Calculated properties

hybrid DFT (HSE06) run on TiAg4Te4 [No. 121] finished: volume per atom = 30 Å^3/atom